First-principles data

NbW3S3Se5 in Pm, +2.4% biaxial strain in the (001) plane
functional: r²SCAN+rVV10
N(E) within ~0.4 eV of EF: 0.222 states/eV per atom

Ti3Mo3C2P4 in P-3m1, no. 164
functional: vdW-DF-C09
N(E) within ~0.4 eV of EF: 0.431 states/eV per atom